Q: What does HSE06 give for a neutral In vacancy in Ta3In2Se6 (C2) (33-atom cell)?
A: The density of states within about 0.4 eV of the Fermi level is 0.311 states/eV per atom.

Q: What does mTASK give for Hf2CN4 (11-20) (P-3m1) (t_film = 3.5 Å)?
A: The electron affinity is 1.52 eV.

Q: What does r2SCAN give for intermetallic TaMo2 (P-3m1)?
A: The lattice constant a is 4.518 Å and the lattice constant c is 5.532 Å.

Task: estimate the AM05 result for a neutral Li self-interstitial in LiZnBO3 (P-1) (48-site supercell, all Δμ = 0 relative to the elemental phases) (remark: doubtful: it includes the strain energy of another functional's geometry).
Answer: formation energy 0.90 eV

Q: What does SG4 give for a neutral Zn-on-Ag antisite in intermetallic Ag3Zn3In (P63/m) (28 atoms per supercell) (remark: doubtful)?
A: The density of states within about 0.4 eV of the Fermi level is 0.235 states/eV per atom.

Task: estimate the rVV10 result for N substituting for S (site 1 of 3) in Ta4MoS3Se7 (Cm) (1 out of 9) (remark: doubtful: the cell isn't fully relaxed).
Answer: substitution energy 1.61 eV

Q: What does MACE-MPA-0 (machine-learned potential) give for intermetallic Ru2Ir (10-10) (P-3m1) (t_film = 7.0 Å)?
A: The surface energy is 2.80 J/m².

Task: estimate the HSE06 result for the (010) face of iron bismuth tin oxide (FeBi2SnO6) (P21/c) (t_film = 9.0 Å).
Answer: surface energy 0.64 J/m²

Q: What does r2SCAN give for the (001) surface of CaNiGa4 (Pmma) (20.5 Å film)?
A: The work function is 3.24 eV.

Task: estimate the r2SCAN result for iridium tin germanide (Ir12Sn3Ge) (P-42m) (remark: doubtful: the cell and its end members may not have kept one structure).
Answer: energy of mixing from Ir3Ge and Ir3Sn in the I4/mcm structure 38.68 meV/atom

Task: estimate the PET-OMat-S (machine-learned potential) result for the (110) surface of MgAu2Bi (P4/mmm) (12.1 Å film).
Answer: surface energy 0.52 J/m²

Q: What does rVV10 give for Sb substituting for Mo in monoclinic zinc molybdenum oxide (1 out of 4)?
A: The net spin moment of the cell is 0.992 μB and the largest spin moment on one atom is 0.161 μB.

Task: estimate the PET-OMat-S (machine-learned potential) result for intermetallic ZrTiCuAu3 (Imm2).
Answer: formation energy -0.44 eV per atom

Q: What does r2SCAN give for lanthanum scandium platinum germanide (LaScPt2Ge2) (C2/m)?
A: The calculated band gap is 0.00 eV.

Task: estimate the HSE12s result for Fr4OCl2 (I4/mmm).
Answer: calculated widest gap near the Fermi level 1.358 eV and calculated gap between filled and empty levels 1.358 eV

Q: What does r²SCAN+D3(BJ) give for intermetallic La3Ir3Ga2 (010) (Cmcm) (t_film = 11.8 Å)?
A: The surface energy is 1.15 J/m².

Q: What does HSE06 give for the (100) face of vanadium gold sulfide (V2AuS4) (Imm2) (t_film = 7.8 Å) (remark: doubtful: it includes the strain energy of another functional's geometry)?
A: The surface energy is 0.92 J/m².

Task: estimate the r²SCAN+SOC result for a neutral In-on-Ag antisite in intermetallic Zr5AgIn3 (P63/mcm) (36 atoms per supercell).
Answer: density of states within about 0.4 eV of the Fermi level 0.847 states/eV per atom

Task: estimate the PBEsol result for the (100) face of lanthanum niobium manganese germanide (LaNbMnGe2) (I-4m2) (t_film = 8.1 Å).
Answer: work function 3.81 eV

Task: estimate the r²SCAN+rVV10 result for Co substituting for Fe in Fe2PtNiN (P4/mmm) (1 in 12).
Answer: density of states within about 0.4 eV of the Fermi level 0.587 states/eV per atom, spin polarisation near the Fermi level -66.13 %, net spin moment of the cell 38.73 μB and largest spin moment on one atom 2.911 μB

Task: estimate the HSE06 result for calcium copper silicide (Ca2Cu2Si) (C2/c) (remark: doubtful: it includes the strain energy of another functional's geometry).
Answer: formation energy -0.29 eV per atom

Task: estimate the r²SCAN+D3(BJ) result for B4Te3SeS4 (P1) (remark: doubtful: the cell and its end members may not have kept one structure).
Answer: energy of mixing from BSeS and BTeS in the P-1 structure 2.123 meV/atom

Q: What does PET-OMat-S (machine-learned potential) give for Sr3MgHf2Zr2Sb8 (C2/m)?
A: The bulk modulus is 51 GPa.

Q: What does HSE03 give for MoRh2Cu (I4/mmm)?
A: The density of states within about 0.4 eV of the Fermi level is 0.434 states/eV per atom, the shear modulus (Hill average) is 110.3 GPa, the Young's modulus (Hill average) is 290.8 GPa, the Poisson's ratio (Hill average) is 0.318, the longitudinal speed of sound in a polycrystal is 6.059 km/s and the transverse speed of sound in a polycrystal is 3.133 km/s.